compound; space group; functional; remark; mixing enthalpy with respect to P63/mmc LaCo and P63/mmc YCo [meV atom⁻¹]
orthorhombic Co2YLa; Amm2; optB86b-vdW; doubtful: it includes the strain energy of another functional's geometry; 19.36